MnGeBr4 (C2/m) | r2SCAN+U+rVV10 | second-order elastic constant C<sub>11</sub> 24.6 GPa | second-order elastic constant C<sub>12</sub> 9.4 GPa | second-order elastic constant C<sub>13</sub> 11.6 GPa | second-order elastic constant C<sub>22</sub> 52.5 GPa | second-order elastic constant C<sub>23</sub> 16.4 GPa | second-order elastic constant C<sub>33</sub> 49.6 GPa
cubic Pd<sub>6</sub>In<sub>2</sub>B (Fm-3m, #225) | DFT-r2SCAN | second-order elastic constant C<sub>11</sub> 206 GPa | second-order elastic constant C<sub>12</sub> 140 GPa | second-order elastic constant C<sub>44</sub> 39.1 GPa
Y5Sb3 (P63/mcm) | r2SCAN+rVV10 | second-order elastic constant C<sub>11</sub> 141 GPa | second-order elastic constant C<sub>12</sub> 56.0 GPa | second-order elastic constant C<sub>13</sub> 32.9 GPa | second-order elastic constant C<sub>33</sub> 125 GPa | second-order elastic constant C<sub>44</sub> 39.3 GPa
monoclinic Sr<sub>2</sub>RhAu (P2<sub>1</sub>/m, #11) | DFT-r2SCAN | second-order elastic constant C<sub>11</sub> 70.6 GPa | second-order elastic constant C<sub>12</sub> 38.8 GPa | second-order elastic constant C<sub>13</sub> 27.2 GPa | second-order elastic constant C<sub>22</sub> 65.8 GPa | second-order elastic constant C<sub>23</sub> 28.8 GPa | second-order elastic constant C<sub>33</sub> 65.1 GPa
monoclinic La<sub>3</sub>Zn<sub>4</sub>Sn<sub>2</sub> (C2/m, #12) | DFT-r2SCAN | second-order elastic constant C<sub>46</sub> -3.0 GPa
orthorhombic Ni<sub>2</sub>GaSi<sub>3</sub> (C222<sub>1</sub>, #20) | DFT-r2SCAN | second-order elastic constant C<sub>44</sub> 105 GPa | second-order elastic constant C<sub>55</sub> 91.1 GPa | second-order elastic constant C<sub>66</sub> 101 GPa
C11H14OS (P-1) | r2SCAN+rVV10 | second-order elastic constant C<sub>24</sub> 3.3 GPa | second-order elastic constant C<sub>25</sub> 0.8 GPa | second-order elastic constant C<sub>26</sub> 0.5 GPa | second-order elastic constant C<sub>34</sub> 2.6 GPa | second-order elastic constant C<sub>35</sub> 0.6 GPa | second-order elastic constant C<sub>36</sub> -0.9 GPa
orthorhombic SmRhGe (Pnma, #62) | DFT-r2SCAN | second-order elastic constant C<sub>44</sub> 72.7 GPa | second-order elastic constant C<sub>55</sub> 47.1 GPa | second-order elastic constant C<sub>66</sub> 57.8 GPa
monoclinic MoRh<sub>2</sub>Pt<sub>4</sub> (C2/m, #12) | DFT-r2SCAN | second-order elastic constant C<sub>46</sub> 4.6 GPa
rhombohedral Zr<sub>2</sub>PTe (R3m, #160) | DFT-r2SCAN | second-order elastic constant C<sub>11</sub> 175 GPa | second-order elastic constant C<sub>12</sub> 52.1 GPa | second-order elastic constant C<sub>13</sub> 83.3 GPa | second-order elastic constant C<sub>33</sub> 191 GPa | second-order elastic constant C<sub>44</sub> 76.4 GPa | second-order elastic constant C<sub>14</sub> -15.2 GPa
cubic SrAu<sub>4</sub>In (F-43m, #216) | DFT-r2SCAN | second-order elastic constant C<sub>11</sub> 102 GPa | second-order elastic constant C<sub>12</sub> 83.1 GPa | second-order elastic constant C<sub>44</sub> 19.3 GPa
A15 elemental tantalum | DFT-r2SCAN | second-order elastic constant C<sub>11</sub> 320 GPa | second-order elastic constant C<sub>12</sub> 149 GPa | second-order elastic constant C<sub>44</sub> 61.3 GPa
monoclinic CaCoTeO<sub>6</sub> (C2, #5) | r2SCAN+U | second-order elastic constant C<sub>11</sub> 275 GPa | second-order elastic constant C<sub>12</sub> 107 GPa | second-order elastic constant C<sub>13</sub> 63.9 GPa | second-order elastic constant C<sub>22</sub> 269 GPa | second-order elastic constant C<sub>23</sub> 62.3 GPa | second-order elastic constant C<sub>33</sub> 134 GPa
tetragonal BaMg<sub>2</sub>IrAl (P4/mmm, #123) | DFT-r2SCAN | second-order elastic constant C<sub>11</sub> 150 GPa | second-order elastic constant C<sub>12</sub> 6.6 GPa | second-order elastic constant C<sub>13</sub> 11.8 GPa | second-order elastic constant C<sub>33</sub> 189 GPa | second-order elastic constant C<sub>44</sub> 17.0 GPa | second-order elastic constant C<sub>66</sub> 16.2 GPa
tetragonal Sr<sub>5</sub>MgZn<sub>2</sub> (I4/mcm, #140) | DFT-r2SCAN | second-order elastic constant C<sub>11</sub> 27.7 GPa | second-order elastic constant C<sub>12</sub> 17.3 GPa | second-order elastic constant C<sub>13</sub> 15.9 GPa | second-order elastic constant C<sub>33</sub> 21.4 GPa | second-order elastic constant C<sub>44</sub> 9.5 GPa | second-order elastic constant C<sub>66</sub> 4.6 GPa
monoclinic BaV<sub>10</sub>O<sub>17</sub> (C2/c, #15) | r2SCAN+U | second-order elastic constant C<sub>11</sub> 312 GPa | second-order elastic constant C<sub>12</sub> 107 GPa | second-order elastic constant C<sub>13</sub> 94.8 GPa | second-order elastic constant C<sub>22</sub> 325 GPa | second-order elastic constant C<sub>23</sub> 125 GPa | second-order elastic constant C<sub>33</sub> 299 GPa
Au3Cd (Pm-3m) | DFT-r2SCAN | second-order elastic constant C<sub>11</sub> 144 GPa | second-order elastic constant C<sub>12</sub> 126 GPa | second-order elastic constant C<sub>44</sub> 24.1 GPa
monoclinic AgCrTiS<sub>4</sub> (P2, #3) | DFT-r2SCAN | second-order elastic constant C<sub>11</sub> 135 GPa | second-order elastic constant C<sub>12</sub> 40.8 GPa | second-order elastic constant C<sub>13</sub> 33.5 GPa | second-order elastic constant C<sub>22</sub> 127 GPa | second-order elastic constant C<sub>23</sub> 36.6 GPa | second-order elastic constant C<sub>33</sub> 80.8 GPa
monoclinic Sr<sub>2</sub>VO(PO<sub>4</sub>)<sub>2</sub> (Cc, #9) | r2SCAN+U | second-order elastic constant C<sub>44</sub> 59.2 GPa | second-order elastic constant C<sub>55</sub> 76.2 GPa | second-order elastic constant C<sub>66</sub> 39.3 GPa | second-order elastic constant C<sub>15</sub> -17.7 GPa | second-order elastic constant C<sub>25</sub> 5.1 GPa | second-order elastic constant C<sub>35</sub> 2.7 GPa
rhombohedral BiMg<sub>2</sub>AlO<sub>6</sub> (R3, #146) | DFT-r2SCAN | second-order elastic constant C<sub>11</sub> 316 GPa | second-order elastic constant C<sub>12</sub> 115 GPa | second-order elastic constant C<sub>13</sub> 98.0 GPa | second-order elastic constant C<sub>33</sub> 294 GPa | second-order elastic constant C<sub>44</sub> 97.9 GPa | second-order elastic constant C<sub>14</sub> 6.3 GPa
rhombohedral Bi<sub>2</sub>MnGeS<sub>6</sub> (R3, #146) | DFT-r2SCAN | second-order elastic constant C<sub>11</sub> 92.5 GPa | second-order elastic constant C<sub>12</sub> 59.7 GPa | second-order elastic constant C<sub>13</sub> 31.3 GPa | second-order elastic constant C<sub>33</sub> 69.3 GPa | second-order elastic constant C<sub>44</sub> 15.9 GPa | second-order elastic constant C<sub>14</sub> 6.1 GPa
C10H10Br2N2O3 (P-1) | r2SCAN+rVV10 | second-order elastic constant C<sub>45</sub> 2.2 GPa | second-order elastic constant C<sub>46</sub> -1.7 GPa | second-order elastic constant C<sub>56</sub> 0.4 GPa
Mn3RhSe6 (R3) | DFT-r2SCAN | second-order elastic constant C<sub>15</sub> 4.0 GPa
tetragonal Cu<sub>2</sub>MnGaS<sub>4</sub> (I-42m, #121) | DFT-r2SCAN | second-order elastic constant C<sub>11</sub> 97.6 GPa | second-order elastic constant C<sub>12</sub> 72.9 GPa | second-order elastic constant C<sub>13</sub> 65.7 GPa | second-order elastic constant C<sub>33</sub> 96.8 GPa | second-order elastic constant C<sub>44</sub> 34.0 GPa | second-order elastic constant C<sub>66</sub> 35.9 GPa
monoclinic Ca<sub>5</sub>Si<sub>4</sub> (C2/m, #12) | DFT-r2SCAN | second-order elastic constant C<sub>44</sub> 46.7 GPa | second-order elastic constant C<sub>55</sub> 39.6 GPa | second-order elastic constant C<sub>66</sub> 43.2 GPa | second-order elastic constant C<sub>15</sub> -8.6 GPa | second-order elastic constant C<sub>25</sub> 5.9 GPa | second-order elastic constant C<sub>35</sub> -21.4 GPa
monoclinic Ba<sub>5</sub>P<sub>8</sub> (C2/m, #12) | r2SCAN+rVV10 | second-order elastic constant C<sub>11</sub> 73.4 GPa | second-order elastic constant C<sub>12</sub> 28.4 GPa | second-order elastic constant C<sub>13</sub> 28.0 GPa | second-order elastic constant C<sub>22</sub> 77.7 GPa | second-order elastic constant C<sub>23</sub> 25.4 GPa | second-order elastic constant C<sub>33</sub> 74.2 GPa
monoclinic La<sub>2</sub>RhZn (P2<sub>1</sub>/m, #11) | DFT-r2SCAN | second-order elastic constant C<sub>46</sub> 2.1 GPa
tetragonal Y<sub>3</sub>ScRu<sub>4</sub> (P4/mmm, #123) | DFT-r2SCAN | second-order elastic constant C<sub>11</sub> 225 GPa | second-order elastic constant C<sub>12</sub> 73.5 GPa | second-order elastic constant C<sub>13</sub> 73.9 GPa | second-order elastic constant C<sub>33</sub> 229 GPa | second-order elastic constant C<sub>44</sub> 37.6 GPa | second-order elastic constant C<sub>66</sub> 38.0 GPa
Ti3FeAl3Si2 (P-62m) | DFT-r2SCAN | second-order elastic constant C<sub>11</sub> 225 GPa | second-order elastic constant C<sub>12</sub> 91.0 GPa | second-order elastic constant C<sub>13</sub> 86.8 GPa | second-order elastic constant C<sub>33</sub> 211 GPa | second-order elastic constant C<sub>44</sub> 109 GPa
tetragonal ZrFeCoSi<sub>2</sub> (I-4m2, #119) | DFT-r2SCAN | second-order elastic constant C<sub>11</sub> 341 GPa | second-order elastic constant C<sub>12</sub> 133 GPa | second-order elastic constant C<sub>13</sub> 125 GPa | second-order elastic constant C<sub>33</sub> 337 GPa | second-order elastic constant C<sub>44</sub> 122 GPa | second-order elastic constant C<sub>66</sub> 141 GPa
monoclinic La<sub>2</sub>Ta<sub>2</sub>O<sub>7</sub>F<sub>2</sub> (C2/m, #12) | DFT-r2SCAN | second-order elastic constant C<sub>46</sub> 1.2 GPa
orthorhombic Ba<sub>5</sub>As<sub>2</sub>OS (Cmc2<sub>1</sub>, #36) | r2SCAN+rVV10 | second-order elastic constant C<sub>44</sub> 12.7 GPa | second-order elastic constant C<sub>55</sub> 31.4 GPa | second-order elastic constant C<sub>66</sub> 23.7 GPa